DFT results

BiSbSeTe2, sheet, two layers, turned 180°, Te over Te by PBE+D3(BJ) => theoretical lowest direct band-gap energy E_dir 0.506 eV
PtNiSe₂, free-standing 2D crystal, double layer, interlayer rotation 180°, Se at the Ni top site by LDA => density of states within about 0.2 eV of the Fermi energy 0.616 states/eV per atom